Simulation summary

crystal	system	theory	remark	result
amorphous In-Ga mixed oxide with a molar In-to-Ga ratio of 3:1	In atom (bonded to 6 O at 2.07 to 2.36 Å), defect-free, quenched sample 8	r2SCAN with semicore states	such values missed their lab check, which had only other elements; a learned potential made the glass	¹¹⁵In quadrupole coupling C_Q (eQV_zz/h) 272 MHz
amorphous In-Zn oxide (In:Zn = 5:1)	In atom (bonded to 5 O; 3.73 Å from the defect) at two interstitial H from a split H2 (charge 0; as one H on metal and a hydroxyl; the metals nearest to either H are In at 1.8 Å, Zn at 2.3 Å, In at 2.6 Å, In at 2.8 Å and In at 3.2 Å)	LAK on r2SCAN geometries	such values missed their lab check, which had only other elements; a learned potential made the glass	¹¹⁵In quadrupole coupling C_Q (eQV_zz/h) 242 MHz
amorphous In-Ga-Zn oxide (In:Ga:Zn = 3:2:1)	In atom (bonded to 6 O; 2.67 Å from the defect) at interstitial H (charge -1; as a hydroxyl; nearest metals Ga at 2.5 Å, In at 2.7 Å, In at 2.9 Å, In at 2.9 Å and In at 3.0 Å)	LAK on r2SCAN geometries	such values missed their lab check, which had only other elements; a learned potential made the glass; it may ionize in a larger cell; metals trap two of the electrons, and in HSE06 such forms are almost never as stable as charge +1; includes a lasting rearrangement of the glass	¹¹⁵In quadrupole coupling C_Q (eQV_zz/h) 44 MHz
amorphous In-Zn mixed oxide with a molar In-to-Zn ratio of 2:1	In atom (bonded to 5 O; 3.76 Å from the defect) at an O vacancy holding two H (charge +2; as one H on metal and a hydroxyl; the missing O was bonded to 4 In; nearest metals In at 1.9 Å, In at 2.4 Å, In at 2.5 Å, In at 2.9 Å and Zn at 3.5 Å)	LAK on r2SCAN geometries	such values missed their lab check, which had only other elements; a learned potential made the glass	¹¹⁵In quadrupole coupling C_Q (eQV_zz/h) 290 MHz
amorphous In-Ga mixed oxide with a molar In-to-Ga ratio of 2:1	In atom (bonded to 7 O at 2.07 to 2.47 Å), defect-free, quenched sample 8	LAK on r2SCAN geometries	such values missed their lab check, which had only other elements; a learned potential made the glass; the sign means little, as η is near 1	¹¹⁵In quadrupole coupling C_Q (eQV_zz/h) -247 MHz
In$_{2}$O$_{3}$ in the amorphous phase	In atom (bonded to 5 O at 2.07 to 2.26 Å), defect-free, quenched sample 5	LAK on r2SCAN geometries	such values missed their lab check, which had only other elements; a learned potential made the glass	¹¹⁵In quadrupole coupling C_Q (eQV_zz/h) 270 MHz
amorphous multicomponent oxide with In, Ga and Zn cations in a mole ratio of 3:1:1	In atom (bonded to 5 O at 2.08 to 2.21 Å), defect-free, quenched sample 8	LAK on r2SCAN geometries	such values missed their lab check, which had only other elements; a learned potential made the glass	¹¹⁵In quadrupole coupling C_Q (eQV_zz/h) 277 MHz
amorphous In-Ga-Zn oxide (In:Ga:Zn = 10:1:1)	In atom (bonded to 5 O; 3.28 Å from the defect) at interstitial H (charge -1; as H on metal; nearest metals In at 1.8 Å, Zn at 2.7 Å, In at 2.9 Å, In at 3.3 Å and Ga at 3.3 Å)	DFT (r2SCAN)	such values missed their lab check, which had only other elements; a learned potential made the glass; the structure isn't a minimum in HSE06; usually not the lowest form at this charge	¹¹⁵In quadrupole coupling C_Q (eQV_zz/h) 175 MHz; η (EFG) 0.34